First-principles data

Q: What does DFT-LDA give for Sc4SbP2S [Cmmm, #65] (remark: doubtful: it includes the strain energy of another functional's geometry)?
A: The energy of mixing from Sc4Sb3S and Sc4P3S in the Cmmm structure is 49.47 meV/atom.